Calculated properties

Q: What does DFT-r2SCAN give for CaPdAgSn [F-43m]?
A: The N_3d(EF) of Ca in states/(eV·Ca atom) is 0.33, the N_4d(EF) of Pd in states/(eV·Pd atom) is 0.27, the N_4d(EF) of Ag in states/(eV·Ag atom) is 0.060, the N_5s(EF) of Sn in states/(eV·Sn atom) is 0.040 and the N_5p(EF) of Sn in states/(eV·Sn atom) is 0.65.

Q: What does r2SCAN+rVV10 give for La2MgBi4 [P-4m2]?
A: The N_5d(EF) of La in states/(eV·La atom) is 0.19, the N_4f(EF) of La in states/(eV·La atom) is 0.069, the N_6s(EF) of Bi in states/(eV·Bi atom) is 0.010 and the N_6p(EF) of Bi in states/(eV·Bi atom) is 0.39.

Q: What does r2SCAN+rVV10 give for Ce2AgBr8 [C2/m]?
A: The N_4d(EF) of Ag in states/(eV·Ag atom) is 0.63, the N_5d(EF) of Ce in states/(eV·Ce atom) is 0.035, the N_4f(EF) of Ce in states/(eV·Ce atom) is 3.72 and the N_4p(EF) of Br in states/(eV·Br atom) is 0.22.

Q: What does DFT-r2SCAN give for ordered Zr0.5Ti0.5Ga3 [P4/mmm]?
A: The N_4d(EF) of Zr in states/(eV·Zr atom) is 0.55, the N_3d(EF) of Ti in states/(eV·Ti atom) is 1.17, the N_4s(EF) of Ga in states/(eV·Ga atom) is 0.11 and the N_4p(EF) of Ga in states/(eV·Ga atom) is 0.20.